Crystal; Symmetry; Functional; Result
monoclinic NaO8OsP2; C2/m; DFT (r2SCAN); E_coh with spin-orbit coupling 5.16 eV atom⁻¹
monoclinic AlAu2NiO6; C2/c; r2SCAN+U; "Bader partial charge averaged over Ni sites 1.47 e; Bader partial charge averaged over Au sites 1.22 e; Bader partial charge averaged over Al sites 2.58 e; Bader partial charge averaged over O sites -1.08 e"
cubic IrNi8S8; Fm-3m; hybrid DFT (HSE06); "maximum absolute site-projected moment within Ni spheres 1.24 μB; maximum absolute site-projected moment within S spheres 0.25 μB; maximum absolute site-projected moment within Ir spheres 0.18 μB"
orthorhombic LaZr2; Cmcm; DFT (r2SCAN); "unscreened plasma frequency 2.62 eV; Fermi-surface rms average of vF 3.46 ×10⁵ m/s; product of electrical resistivity ρ and carrier mean free path λ 27.2 ×10⁻¹⁶ Ω m²; minimum unscreened plasma frequency 1.48 eV; plasma frequency along the direction where it is highest 3.32 eV; resistivity scaling figure of merit ρλ for the best axis 17.4 ×10⁻¹⁶ Ω m²"
rhombohedral AgBaSb; R3m; hybrid DFT (HSE06); "calculated smallest direct gap 0.96 eV; calculated fundamental gap including spin–orbit effects 0.26 eV; calculated lowest direct energy gap with spin–orbit effects 0.81 eV"
tetragonal CuHfSn2; P4/nmm; DFT (r2SCAN); bulk elastic modulus 105 GPa
tetragonal Au7Sr2Zn; P-4m2; DFT (r2SCAN); "imaginary part of the dielectric constant due to interband transitions at 3 eV 7.0; imaginary part of the dielectric constant due to interband transitions at 5 eV 5.5"
tetragonal silver yttrium double molybdate; I-4m2; hybrid DFT (HSE06); "calculated smallest direct gap 3.27 eV; calculated fundamental gap including spin–orbit effects 3.23 eV"
hexagonal AlAsC2Ta4; P-6m2; DFT (r2SCAN); "ratio of absorption cross-section to particle volume for a small sphere suspended in water at wavelengths of 400 to 700 nm 12 μm²/μm³; ratio of absorption cross-section to particle volume for a small sphere suspended in water at wavelengths of 700 to 1350 nm 5.3 μm²/μm³"
monoclinic CdGeO8P2; C2/m; DFT (r2SCAN); E(VB) − E(VB−1) 0.67 eV
monoclinic LiMoO2; C2/m; r2SCAN+U; "Bader partial charge averaged over Li sites 0.91 e; Bader partial charge averaged over Mo sites 1.84 e; Bader partial charge averaged over O sites -1.38 e"
tetragonal Rh2TiZn; P4/mmm; DFT (r2SCAN); cell volume per atom 14 Å3/atom
MnPdTe4; C2/m; r2SCAN+rVV10; calculated bandgap energy 0.0 eV
monoclinic Ga2PaRu; P2_1/m; DFT (r2SCAN); average interband ε₂ between 800 and 2500 nm 29
monoclinic O14P4V3Zn; P2_1/c; r2SCAN+U; "convex hull distance ΔE_hull 71 meV/atom; theoretical density 3.93 g/cm3"
tetragonal FeIn4Ir5; P4/mmm; DFT (r2SCAN); "stiffness matrix element C11 307 GPa; stiffness matrix element C12 120 GPa; stiffness matrix element C13 189 GPa; stiffness matrix element C33 243 GPa; stiffness matrix element C44 93.7 GPa; stiffness matrix element C66 83.4 GPa"
KAgAlF6; C2; DFT (r2SCAN); "dNN(Al–F) 1.76 Å; dNN(Ag–F) 2.13 Å; dNN(K–F) 2.61 Å"
Sr5As2OS; P4/mmm; r2SCAN+rVV10; "magnitude of the O quadrupole coupling constant 3.01 MHz; highest zero-field quadrupole resonance frequency of the O nuclei 0.903 MHz; S-site Vzz -5.36 ×10²¹ V/m²; electric field gradient asymmetry η at the sulfur nucleus 0.00; magnitude of the S quadrupole coupling constant 8.99 MHz; highest zero-field quadrupole resonance frequency of the S nuclei 4.50 MHz"
larsenite (O4PbSiZn); -; DFT (r2SCAN); "effective electron mass in the c direction 0.51 m₀; effective electron mass in the a direction 0.65 m₀"
cubic MnRh2Zn; Fm-3m; DFT (r2SCAN); "unscreened intraband plasma energy 4.31 eV; plasmonic figure of merit −ε′/ε″ at 633 nm 0.04; opaque-surface solar absorptance α_sol 39 %; luminous transmittance of a 10 nm thick film 22 %; average interband ε₂ between 800 and 2500 nm 46"
KLiNpCl5; C2/c; r2SCAN+rVV10; "convex hull distance ΔE_hull 85 meV/atom; crystal binding energy relative to isolated atoms 4.06 eV atom⁻¹; theoretical density 3.27 g/cm3; heat of formation with spin-orbit effects included -2.275 eV atom⁻¹"
monoclinic MnO6Sc2Ti; P2_1/c; r2SCAN+U; "hydrostatic pressure coefficient of the energy gap -41.6 meV/GPa; calculated band gap volume deformation potential 4.86 eV; calculated logarithmic volume derivative of the minimum direct bandgap 4.78 eV; log-log slope of magnetic moment versus volume 0.10; incompressibility K 117 GPa"
tetragonal Ga2Hf2Y; P4/mbm; DFT (r2SCAN); "imaginary part of the dielectric constant due to interband transitions at 3 eV 11; imaginary part of the dielectric constant due to interband transitions at 5 eV 9.9"
orthorhombic B3F3Li2O4; P2_12_12_1; DFT (r2SCAN); "stiffness matrix element C11 32.1 GPa; stiffness matrix element C12 13.9 GPa; stiffness matrix element C13 10.5 GPa; stiffness matrix element C22 138 GPa; stiffness matrix element C23 49.2 GPa; stiffness matrix element C33 65.2 GPa"